Task: estimate the DFT-PBEsol result for FeCoPdNi (#47).
Answer: mean density of states in a window of roughly ±0.4 eV centred on E_F 0.812 states/eV per atom, spin polarization near E_F -55.84 % and largest local spin magnetic moment μ_spin 2.849 μB

Q: What does DFT (LDA) give for Ti2SSe2Te (#6)?
A: The mean density of states in a window of roughly ±0.4 eV centred on E_F is 0.632 states/eV per atom.

Q: What does revPBE give for Pt2GeSi (#31)?
A: The mean density of states in a window of roughly ±0.4 eV centred on E_F is 0.266 states/eV per atom.

Q: What does DFT (LDA) give for ZrTiSe2S2 (#156) (4/4 superlattice)?
A: The mean density of states in a window of roughly ±0.4 eV centred on E_F is 0.248 states/eV per atom.

Task: estimate the DFT (LDA) result for Ta4Se7S (#8) (remark: doubtful).
Answer: mean density of states in a window of roughly ±0.4 eV centred on E_F 0.642 states/eV per atom

Task: estimate the DFT-PBEsol result for Hf2CN (#166).
Answer: mean density of states in a window of roughly ±0.4 eV centred on E_F 0.234 states/eV per atom

Q: What does optB88-vdW give for Cd2MnNiO4 (P3m1) (2 + 2 superlattice) (remark: not the ground state)?
A: The mean density of states in a window of roughly ±0.4 eV centred on E_F is 0.382 states/eV per atom, the spin polarization near E_F is -38.27 % and the largest local spin magnetic moment μ_spin is 4.294 μB.

Q: What does DFT-PBEsol give for B2 LiAg?
A: The mean density of states in a window of roughly ±0.4 eV centred on E_F is 0.295 states/eV per atom, the Hill shear modulus is 14.28 GPa, the Hill Young's modulus E_H is 39.06 GPa, the elastic stiffness coefficient c11 is 52.89 GPa, the elastic stiffness coefficient c12 is 47.20 GPa and the elastic stiffness coefficient c44 is 35.14 GPa.

Task: estimate the DFT-r2SCAN result for Ni2SbAs (#187).
Answer: mean density of states in a window of roughly ±0.4 eV centred on E_F 0.485 states/eV per atom

Task: estimate the SCAN result for hcp platinum.
Answer: mean density of states in a window of roughly ±0.4 eV centred on E_F 1.412 states/eV per atom

Task: estimate the DFT-PBEsol result for B31 rhodium monogermanide.
Answer: mean density of states in a window of roughly ±0.4 eV centred on E_F 0.422 states/eV per atom

Task: estimate the RPBE result for NiVPt (#129) (1/1 superlattice).
Answer: mean density of states in a window of roughly ±0.4 eV centred on E_F 1.069 states/eV per atom, spin polarization near E_F 31.96 % and largest local spin magnetic moment μ_spin 0.570 μB

Q: What does DFT-r2SCAN give for HfZr3N4 (#65)?
A: The mean density of states in a window of roughly ±0.4 eV centred on E_F is 0.318 states/eV per atom.

Task: estimate the DFT-PBE result for Ga3AsSb2 (#156) (remark: doubtful).
Answer: mean density of states in a window of roughly ±0.4 eV centred on E_F 0.055 states/eV per atom

Q: What does RPBE give for hcp iridium (#194)?
A: The mean density of states in a window of roughly ±0.4 eV centred on E_F is 1.264 states/eV per atom.

Task: estimate the SCAN result for ZrSnSe2S2 (Cmm2) (4 + 4 superlattice).
Answer: mean density of states in a window of roughly ±0.4 eV centred on E_F 0.143 states/eV per atom

Q: What does DFT (LDA) give for HfZrTi2Ge4 (#25) (1/1 superlattice)?
A: The mean density of states in a window of roughly ±0.4 eV centred on E_F is 0.498 states/eV per atom.

Q: What does optB88-vdW give for molybdenum mononitride (#194)?
A: The mean density of states in a window of roughly ±0.4 eV centred on E_F is 0.426 states/eV per atom.

Task: estimate the DFT-PBEsol result for Co6NiPd (#25) (1/1 superlattice).
Answer: mean density of states in a window of roughly ±0.4 eV centred on E_F 0.980 states/eV per atom, spin polarization near E_F -64.06 % and largest local spin magnetic moment μ_spin 1.676 μB

Task: estimate the DFT-PBEsol result for Sr2Pd4As2SbP (#99) (1/1 superlattice).
Answer: mean density of states in a window of roughly ±0.4 eV centred on E_F 0.451 states/eV per atom

Q: What does LAK give for LiMg (P-6m2) (3 + 3 superlattice)?
A: The mean density of states in a window of roughly ±0.4 eV centred on E_F is 0.381 states/eV per atom.

Q: What does DFT-PBE give for FeB-type titanium monosilicide (remark: doubtful: the average over energy may be far from the value at the Fermi level itself, and can even change the other way)?
A: The mean density of states in a window of roughly ±0.4 eV centred on E_F is 0.401 states/eV per atom.

Q: What does DFT (LDA) give for TaNbCN (#150) (1/1 superlattice)?
A: The mean density of states in a window of roughly ±0.4 eV centred on E_F is 0.388 states/eV per atom.

Q: What does DFT-PBE give for LaGeSn (I-4m2)?
A: The mean density of states in a window of roughly ±0.4 eV centred on E_F is 0.487 states/eV per atom.

Task: estimate the DFT-PBEsol result for Cd2Sn2SSe2Te (Pmm2) (4 + 4 superlattice).
Answer: mean density of states in a window of roughly ±0.4 eV centred on E_F 0.147 states/eV per atom

Q: What does DFT-r2SCAN give for Fe4Sb2TeSe (#187) (2/2 superlattice)?
A: The mean density of states in a window of roughly ±0.4 eV centred on E_F is 0.851 states/eV per atom, the spin polarization near E_F is -45.59 % and the largest local spin magnetic moment μ_spin is 2.474 μB.

Task: estimate the DFT-PBE result for CuGaO2 (P3m1) (remark: doubtful).
Answer: mean density of states in a window of roughly ±0.4 eV centred on E_F 0.339 states/eV per atom

Q: What does PBE+D3(BJ) give for InBNAs (R3m)?
A: The mean density of states in a window of roughly ±0.4 eV centred on E_F is 0.037 states/eV per atom.

Task: estimate the DFT-PBEsol result for SrAl4 (#139).
Answer: mean density of states in a window of roughly ±0.4 eV centred on E_F 0.290 states/eV per atom

Task: estimate the DFT-PBEsol result for Bi2FeRuO6 (#146) (2/2 superlattice) (remark: doubtful: the average over energy may be far from the value at the Fermi level itself, and can even change the other way).
Answer: mean density of states in a window of roughly ±0.4 eV centred on E_F 0.630 states/eV per atom

Task: estimate the DFT-PBEsol result for Pt3PdGe4 (#6).
Answer: mean density of states in a window of roughly ±0.4 eV centred on E_F 0.273 states/eV per atom

Task: estimate the WC result for Pd2Cu2InSnBi2 (P3m1) (1 + 1 superlattice).
Answer: mean density of states in a window of roughly ±0.4 eV centred on E_F 0.381 states/eV per atom